{"compound": "gaseous CoCl2(NH3)", "system": "name: amminedichlorocobalt", "method": "ωB97X-D3(BJ)", "zero-point energy [eV]": 1.113, "lowest harmonic wavenumber ν̃_min [1/cm]": 63, "highest normal-mode frequency (harmonic) [1/cm]": 3617}
{"compound": "bare AlN(10-10)", "system": "Br atom (bonded to Al of the surface) of reacted HBr (split into Br (on Al) and H (on N)), coverage 1.08 per nm²", "method": "r2SCAN on r2SCAN+rVV10 geometries", "remark": "other products may be lower", "atoms-in-molecules (AIM) charge on Br in the ground state [e]": -0.81, "net Bader charge of the core-ionized bromine atom, core-hole charge included [e]": 0.02, "ΔN_Bader of the adsorbate (core-hole state minus ground state, overestimates charge transfer)": 0.17}
{"compound": "tetragonal GaHf₂", "space_group": "No. 140", "system": "r2SCAN-relaxed structure", "method": "PBEsol + Boltzmann transport with a constant mean free path", "remark": "not checked against measurements", "orbital MR (B ⊥ I, Bλ = 100 T nm, three-axis average) [%]": 2.3, "orbital MR (B ⊥ I, Bλ = 1000 T nm, three-axis average) [%]": 43, "longitudinal Lorentz-force magnetoresistance Δρ/ρ_0 (three-axis mean, B × mean free path = 100 T nm) [%]": 1.1, "longitudinal Lorentz-force magnetoresistance Δρ/ρ_0 (three-axis mean, B × mean free path = 1000 T nm) [%]": 19}
{"compound": "gas-phase dissociative ionization e⁻ + Ga(SMe)3 → Ga(SMe)2⁺ + SMe + 2 e⁻", "method": "ωB97M-V//ωB97X-D3(BJ)", "remark": "not checked against measurements", "thermodynamic energy threshold E_thr at 0 K [eV]": 10.04}
{"compound": "clean RuAl(110)", "system": "surface Ru atom (bonded to 6 Al and 4 Ru, and to Si of the adsorbate; level with the adsorbate-free surface's top heavy atom) beside reacted SiI4 (split into ISi (on Ru) and 3 × I (on Ru)), adsorption density 1.00 nm⁻²", "method": "RPBE ΔSCF on r2SCAN+rVV10 geometries", "remark": "its lab check passed, but had no case like this; its calibration, in a metal, may not carry over; other products may be lower", "binding energy E_b of the ruthenium 3d5/2 level with respect to the Fermi energy after calibration to one experimental line [eV]": 278.86}
{"compound": "β-Si₃N₄ (0001) surface without adsorbates", "system": "Zn atom (in C2H5Zn; bonded to C, and to 3 N and Si of the surface) of reacted ZnEt2 (split into C2H5Zn (on N and Si) and C2H5 (on Si)), adsorption density 0.67 nm⁻²", "method": "r2SCAN ΔSCF on r2SCAN+rVV10 geometries", "remark": "not checked against measurements; the surface is metastable, as it has a lower form; other products may be lower", "initial-state part of the Zn 2p3/2 shift (relative to Zn bonded to 2 C in gaseous ZnEt2) [eV]": 1.30}
{"compound": "alpha-alumina", "space_group": "No. 167", "system": "O self-interstitial (Oᵢ), charge +2, spin 1, about C1 symmetry, nucleus: O with 4 Al at 1.87 to 2.03 Å, 2.29 Å from the atom with the most spin", "method": "HSE06", "remark": "a lower, rearranged state exists; the ground state is unsure", "isotropic ¹⁷O HFCC [MHz]": -6.51, "b(¹⁷O) in A∥ = a + 2b [MHz]": -6.85, "e²qQ/h for ¹⁷O [MHz]": 1.77, "quadrupolar asymmetry parameter η_Q": 0.89, "integrated spin magnetization in the atom's Voronoi volume [electrons]": 0.075, "s-projected spin magnetization within the atom's PAW sphere [electrons]": 0.002}
{"compound": "gaseous SbCl(SMe)", "system": "name: chloro(methanethiolato)antimony", "method": "ωB97M-V//ωB97X-D3(BJ)", "remark": "not checked against measurements", "first adiabatic ionization energy [eV]": 7.50}